With r2SCAN, we obtain for FeMn2O4 (I41/amd) a V/N of 10.7 Å³/atom.